First-principles data

gaseous Co(MeCp)H (name: hydrido(methylcyclopentadienyl)cobalt) was studied in G0W0@ωB97X-D3(BJ)//ωB97X-D3(BJ) (remark: not checked against measurements), where its vertical ionization energy from occupied level 31 (counted from the HOMO, degenerate levels as one) equals 27.3 eV.